DFT results

r2SCAN+rVV10 gives a 4-atom W cluster on α-cristobalite SiO2(101) with 4.9 Cl per nm² (lowest flat-lying form) a closest W···W contact within the cluster of 2.29 angstrom, a distance to the nearest surface Cl atom of 2.62 angstrom, a net atomic charge summed over the cluster, Bader method of 0.12 e, a μ_spin(cluster), Hirshfeld of 0.0 μB and an energy to detach the cluster from the support with its shape held frozen (positive if bound) of 1.13 eV.
HSE predicts that migration of the Ge_Y–V_Y pair in C-type yttrium oxide (path: the lowest for long-range travel, charge -2) (remark: a rival form or path lies close; not checked against measurements) has an activation volume for migration (positive when the barrier increases with pressure) of -1.6 Å3, a dE_m/dε for in-plane biaxial strain, (001) plane (ε > 0 in tension, min. over orientations) of -133 meV/%, a dE_m/dε for in-plane biaxial strain, (001) plane (ε > 0 in tension, max. over orientations) of 133 meV/%, a minimum strain derivative of the migration barrier over orientations, uniaxial stress along [110] (tensile strain positive) of -76 meV/% and a largest (most positive) strain coefficient of the migration energy among orientations, under uniaxial tension along [110] of 75 meV/%.
HSE06 on r2SCAN+rVV10 geometries predicts that a freestanding ZrO₂ membrane with (110) faces and 2 cation layers, derived from the centrosymmetric Pbcn polymorph (indexed on a 5.0 × 5.6 × 5.2 Å cell, bare, held to its symmetry) (remark: not checked against measurements; the Pbcn crystal isn't quite a minimum; keeps its phase only while its symmetry is held) has a specific surface energy (mean of both faces) of 1.31 J/m², a ΔE vs. bulk monoclinic (P21/c) of 911.0 meV per cation and an absolute value of the vacuum-level discontinuity across the film of 0.00 eV.
RPBE predicts that Ru substituting for Al at the coincidence interface of RuAl(110) with Si-terminated 3C-SiC(111) (one antisite atom per 1.64 nm², matched at 13:20 surface cells, rotated by 16.1°, SiC strained by 0.8% and -1.3%) (remark: the same calculation in r2SCAN missed its lab check; an idealized interface, with no sites tried inside the SiC) has a Rice–Wang change in the work of separation per antisite atom on the RuAl fracture surface (negative if embrittling) of 0.64 eV.